1. gas-phase reaction In(iPr-amd) + H2O → In(OH) + HiPr-amd, iPr-amd: N,N'-diisopropylacetamidinato: CCSD(T)//PBE0-D3(BJ) (remark: not checked against measurements) reaction enthalpy at 298 K 24.6 kJ/mol
2. gas-phase reaction SeF2 + H2O → SeF(OH) + HF: ωB97M(2)//PBE0-D3(BJ) (remark: not checked against measurements) reaction enthalpy at 298 K -17.8 kJ/mol
3. gas-phase reaction MoOF4 + B(OH)(OSiH3)2 → Mo(OB(OSiH3)2)(OH)F4, second reactant: a molecular model of boron's hydroxyl; surface modeled: silica: PBE0-D3(BJ)//ωB97X-D3(BJ) (remark: not checked against measurements) reaction enthalpy at 298 K 28.2 kJ/mol
4. gas-phase reaction Hf(iPr)4 → HfH(iPr)3 + propene: CCSD(T)//PBE0-D3(BJ) (remark: not checked against measurements) reaction enthalpy at 298 K 109.0 kJ/mol
5. gas-phase reaction Nb((CH3)3CN)(N(CH3)2)3 + H2O → Nb((CH3)3CNH)(N(CH3)2)3(OH): PW6B95-D3(BJ)//ωB97X-D3(BJ) (remark: not checked against measurements) reaction enthalpy at 298 K -52.9 kJ/mol
6. gas-phase reaction CuEt → CuH + C2H4: ωB97M-V//PBE0-D3(BJ) (remark: not checked against measurements) reaction enthalpy at 298 K 95.9 kJ/mol, Gibbs energy of reaction at 298 K and 1 bar 58 kJ/mol, Gibbs energy of reaction at 500 K and 1 bar 32 kJ/mol, Gibbs energy of reaction at 700 K and 1 bar 6 kJ/mol
7. gas-phase reaction Nb(OtBu)5 + NH3 → Nb(NH2)(OtBu)4 + tBuOH: PBE0-D3(BJ) (remark: not checked against measurements) reaction enthalpy at 298 K 40.3 kJ/mol, reaction entropy at 298 K and 1 bar 36 J/(mol K)
8. gas-phase reaction Bi(NiPr2)3 → Bi(NHiPr)(NiPr2)2 + propene: ωB97M(2)//PBE0-D3(BJ) (remark: not checked against measurements) reaction enthalpy at 298 K 42.5 kJ/mol
9. the gas-phase reaction GaH2(OSiMe3) → GaH + SiMe3(OH): PBE0-D3(BJ) (remark: not checked against measurements) reaction enthalpy at 298 K 139.5 kJ/mol, reaction entropy at 298 K and 1 bar 139 J/(mol K)
10. gas-phase reaction Sc(Me-amd)Cp2 → Sc(CH3NC(CH3)NCH2)Cp2 + H, Me-amd: N,N'-dimethylacetamidinate: r2SCAN-D4//PBE0-D3(BJ) (remark: not checked against measurements) reaction enthalpy at 298 K 334.9 kJ/mol
11. gas-phase reaction SiI3OC(CH3)(CHC(CH3)(O)) → CH3C(O)CHCCH2 + SiI3OH: rev-vdW-DF2//PBE0-D3(BJ) (remark: not checked against measurements) reaction enthalpy at 298 K 136.4 kJ/mol
12. gas-phase insertion reaction of SiCl2 with MoO2Br2 giving MoO2(SiBrCl2)Br: ωB97M-V//ωB97X-D3(BJ) (remark: this method missed its lab check on transition metals' reaction enthalpies; a species has a lower, rearranged form) reaction enthalpy at 298 K -103.9 kJ/mol, Gibbs energy of reaction at 100 °C and 1 bar -43.0 kJ/mol, Gibbs energy of reaction at 200 °C and 1 bar -25.4 kJ/mol, Gibbs energy of reaction at 300 °C and 1 bar -7.8 kJ/mol, Gibbs energy of reaction at 400 °C and 1 bar 9.8 kJ/mol